Calculated properties

| Crystal | Symmetry | System | Theory | Remark | Result |
|---|---|---|---|---|---|
| Ca₆VO₈ | Fm3̄m, #225 | - | GGA-PBEsol | - | formation energy -2.9 eV/atom |
| Ca₃Cu₂Al₇ | C2/m, #12 | (100) surface plane, 9.0 Å thick | HSE | doubtful: it includes the strain energy of another functional's geometry | surface energy 1.0 J/m2 |
| KNa₂AcI₆ | R3, #146 | neutral native iodine interstitial, 30 atoms per supercell | optB86b-vdW | - | net spin moment of the cell 1 μB; largest spin moment on one atom 0.282 μB |
| GeBiTe₃ | P2₁/m, #11 | - | HSE | - | density of states within about 0.4 eV of the Fermi level 0.423 states/eV per atom |
| Ba₂MgAl₃Ge₄ | P4̄m2, #115 | neutral germanium vacancy defect (site 3 of 3), 30 atoms per supercell | BLYP | - | density of states within about 0.4 eV of the Fermi level 0.326 states/eV per atom |
| LaPdNiGe₂ | P4/nmm, #129 | (100) surface plane, 6.3 Å thick | SOGGA | - | surface energy 1.5 J/m2 |
| NaCl-type tin monoselenide | - | molybdenum at the tin position, 1-in-16 replacement | GGA-PBEsol | doubtful | substitution energy 2.3 eV |
| BaAg₂F₈ | I422, #97 | neutral silver vacancy defect, 33 atoms per supercell | r²SCAN | - | net spin moment of the cell 3 μB; largest spin moment on one atom 0.726 μB |
| Ca₄NAsTe | Cmcm, #63 | phosphorus at the arsenic position, 1-in-4 replacement | r²SCAN+D4 | - | substitution energy 0.3 eV |
| SrAu6Si | R-3m | - | HSE | doubtful: it includes the strain energy of another functional's geometry | formation energy -0.3 eV/atom |
| Pt₇Cu | Fm3̄m, #225 | cobalt at the copper position, 1-in-4 replacement | PET-OMat-S (machine-learned potential) | - | substitution energy 0.4 eV |
| Zr₅RuFe₄ | P4/mmm, #123 | - | r²SCAN | doubtful | bulk modulus 117 GPa |
| MgHg2SeTe2 | Cm | - | MS0 | doubtful: it includes the strain energy of another functional's geometry | formation energy -0.5 eV/atom |
| Y₆CoNiTe₂ | Pm, #6 | - | MACE-MPA-0 (machine-learned potential) | - | volume 26 Å³/atom |
| Ti₂TaSi₅Ge | P1, #1 | - | r²SCAN+D3(BJ) | - | volume 14 Å³/atom |
| Pd₉Au₂Zn | P4/mmm, #123 | neutral palladium on the gold site, 24 atoms per supercell | OFR2 | - | density of states within about 0.4 eV of the Fermi level 1.188 states/eV per atom |
| Ba₃SrTa₂O₉ | P3̄m1, #164 | - | HSE | - | calculated widest gap near the Fermi level 5.050 eV; calculated gap between filled and empty levels 5.050 eV |
| Ba2MnB2O6 | C2/m | - | GGA-PBEsol | not the ground state | shear modulus (Hill average) 34.14 GPa; Young's modulus (Hill average) 90.69 GPa; largest spin moment on one atom 4.285 μB; Poisson's ratio (Hill average) 0.328; longitudinal speed of sound in a polycrystal 5.001 km/s; transverse speed of sound in a polycrystal 2.530 km/s |
| Ba₄CaAg | P4/mmm, #123 | - | PET-OMAD-S (machine-learned potential) | - | shear modulus (Hill average) 7.47 GPa; Young's modulus (Hill average) 18.53 GPa; elastic constant C11 26.64 GPa; elastic constant C12 2.68 GPa; elastic constant C13 7.60 GPa; elastic constant C33 18.25 GPa |
| TiNbAlN | P6̄m2, #187 | (112̄0) surface plane, 4.5 Å thick | r²SCAN | - | work function 3.6 eV |
| RhCu₄Al₅ | P4/m, #83 | - | r²SCAN | - | formation energy -0.4 eV/atom |
| Pb₂HfTiO₆ | P1̄, #2 | sulfur at the oxygen position (site 6 of 6), 1-in-24 replacement | CAM-B3LYP | - | calculated widest gap near the Fermi level 6.809 eV; calculated gap between filled and empty levels 6.809 eV |
| CuZn₃Ga | Cmcm, #63 | (010) surface plane, 23.0 Å thick | LDA | - | density of states within about 0.2 eV of the Fermi level 0.270 states/eV per atom |
| CoNi₃Pt₄ | P1, #1 | - | GGA-PBEsol | - | volume 13 Å³/atom |